- ordered Hf$_{0.5}$Zr$_{0.5}$O$_{2}$ (space group Pc, monoclinic), silicon–vacancy defect pair (Si$_\text{Hf}$–Va$_\text{O}$), polar orthorhombic phase, Hf and Zr in alternate (001) planes, charge +2, at a 3-fold site of O, C1 symmetry, local vibrational mode: the 2nd highest of 2: r²SCAN (remark: its lab check passed, but had no case like this; may lie within the host's longitudinal optical band) isotopic shift Δν in the harmonic approximation (³⁰Si relative to ²⁸Si at the Si atom of the defect) -8.8 cm^-1, Δω$_{harm}$ (¹⁶O → ¹⁸O at an O site 1.68 Å from the defect Si) -8.6 cm^-1
- zinc-blende GaAs (space group F-43m, cubic), sulfur–hydrogen defect pair (S$_\text{As}$–H$_\text{i}$), charge 0, C3v symmetry, local vibrational mode: the 2nd highest of 4, a bend or wag of H across its bond to Ga, 2-fold degenerate: r²SCAN Δω$_{harm}$ (H→D at the defect) -218.2 cm^-1, H/D wavenumber ratio in the harmonic approximation on deuteration of the defect 1.407